compound & space group & method & heat capacity per unit mass at constant volume and 298 K [J/g·K] \\
\hline
Co₂SrF₆ & #162 & r2SCAN+U & 0.614 \\
BaSnS2 & Pm & r2SCAN+rVV10 & 0.296 \\
CuK₂Br₃ & #62 & r2SCAN+rVV10 & 0.384 \\
BaZn2(BO3)2 & P-1 & r2SCAN & 0.483 \\
Mg₃Se₂S & #9 & r2SCAN+rVV10 & 0.514 \\
InFeF₆ & #148 & r2SCAN+U & 0.588 \\
manganese phosphorus trisulfide & #148 & r2SCAN+rVV10 & 0.586 \\
CoK₂S₂ & #72 & r2SCAN+rVV10 & 0.582 \\
rutile NiF2 & P42/mnm & r2SCAN+U & 0.645 \\
Sr3MnTiO7 & I4mm & r2SCAN+U & 0.507 \\
Mg4Se3S & R3m & r2SCAN+rVV10 & 0.494 \\
TaAlMg₂N₄ & #31 & r2SCAN & 0.436 \\
FeSr₂F₇ & #14 & r2SCAN+U & 0.596 \\
potassium tetrafluorobromate(III) & #140 & r2SCAN & 0.681 \\
La₂Ba₂Se₅ & #64 & r2SCAN+rVV10 & 0.231 \\
GeSi₂S₆ & #15 & r2SCAN & 0.585 \\